Q: What does the study of adsorption in HSE06+D4 (starting from r2SCAN's structures) give for the (112) surface of D022 TiAl3 [I4/mmm]?
A: The hydrogen adsorption energy E_ads at the HSE06-D4 level is -0.73 eV.

Task: estimate the r²SCAN result for a tetragonal Ba16YAg8Sc7O32(111) slab [No. 139].
Answer: surface energy σ 0.88 J m⁻²

Task: estimate the the study of a defect in DD-RSH-CAM (with r2SCAN's lattice and size correction) result for a Zn_Ge center in tetragonal Zn2SnGeP4 [No. 82].
Answer: acceptor charge transition level (CTL) of the defect above EV in DD-RSH-CAM 0.37 eV and depth of the deepest CTL from the closest band edge (DD-RSH-CAM functional) 0.65 eV

Q: What does r²SCAN give for Sr3Au3Al2 [Cmcm]?
A: The mass per unit volume is 7.31 g/cm3, the ΔE vs. competing phases is 32 meV per atom, the cohesive energy is 3.54 eV atom⁻¹ and the electronic DOS g(EF) is 0.45 per eV per atom.

Task: estimate the GGA-PBEsol result for the (10-12) surface of Hf2SnN MAX phase [P63/mmc].
Answer: WF 3.85 eV

Q: What does r²SCAN give for a Na_i center in inverse spinel magnesium gallium oxide [No. 74] (remark: may include the filling of a band, with the framework broken)?
A: The Eb of one added Na atom is -3.11 eV.

Task: estimate the r2SCAN+rVV10 result for the (11-22) surface of Ta2Mo3Si [P63/mmc].
Answer: WF 4.17 eV

Task: estimate the r2SCANh result for HgIn4As4Se [R3m].
Answer: volume per atom 28.4 Å³ per atom

Q: What does r²SCAN give for the (010) surface of La3Sn4 [Cmcm] (another cut)?
A: The surface energy σ is 0.73 J m⁻².

Task: estimate the r²SCAN result for bixbyite In2O3 [Ia-3].
Answer: elastic shear modulus 64 GPa and Young's modulus E 172 GPa
When In2O3 (phase not stated) is measured, the Young's modulus is 160.03 GPa (film, 298 K, crystallised by plasma bombardment at -800 V bias, on glass, 30 nm indentation depth, nanoindentation).

Task: estimate the r²SCAN result for monoclinic BiNb15N20 [No. 8].
Answer: elastic shear modulus 140 GPa and Young's modulus E 355 GPa

Q: What does r2SCAN+rVV10 give for rutile tin(IV) oxide [No. 136]?
A: The heat of formation is -1.95 eV atom⁻¹.
Experiment gives SnO2 (P42/mnm) a formation enthalpy of -138 kcal/mol (298 K).

Q: What does r²SCAN give for Sc8MgC5 [C2/m]?
A: The heat of formation is -0.55 eV atom⁻¹.

Task: estimate the r2SCAN+rVV10 result for the (41-50) surface of Th3Pd4 [R-3].
Answer: surface energy σ 1.53 J m⁻²

Q: What does r2SCAN+rVV10 give for a neutral V_O center in orthorhombic BiAlO3 [No. 54] (oxygen-rich environment)?
A: The ΔEf is 4.85 eV.

Task: estimate the r2SCAN+rVV10 result for trigonal InGeS3 [No. 162].
Answer: calculated band gap 1.44 eV

Q: What does r2SCAN+rVV10, against HSE06's band edges give for a P_Se center in trigonal Mg5Te4Se [No. 156]?
A: The acceptor ionisation energy (EA − EV) is 0.85 eV and the min(ET − EV, EC − ET) for the deepest defect level is 0.85 eV.

Q: What does r2SCAN+rVV10 give for orthorhombic AgIn2I3 [No. 62]?
A: The volume per atom is 36.6 Å³ per atom.

Q: What does r²SCAN give for a neutral V_Y center in mullite-type YMn2O5?
A: The ΔM_tot per vacancy is 1 Bohr magnetons.

Task: estimate the HSE result for B4 zinc monoxide.
Answer: calculated minimum direct band gap 2.52 eV
In experiments on ZnO (P63mc), the band gap is 3.2 eV (300 K).

Q: What does r²SCAN give for a tetragonal Ni3Cu4Zn(001) slab [No. 123] (ISPIN = 1)?
A: The surface energy σ is 2.01 J m⁻².

Task: estimate the r2SCAN, against HSE06's band edges result for interstitial Co in Zn3TeS2 [Cc].
Answer: donor ionization energy ΔED from the conduction band edge 0.59 eV, acceptor ionisation energy (EA − EV) 2.54 eV and min(ET − EV, EC − ET) for the deepest defect level 0.59 eV

Q: What does r2SCAN+rVV10 give for FeMo7S16 [P-6m2]?
A: The elastic shear modulus is 34 GPa and the Young's modulus E is 85 GPa.

Task: estimate the r²SCAN result for a hexagonal Zr6AlTe2(11-20) slab [No. 189].
Answer: surface energy σ 1.35 J m⁻²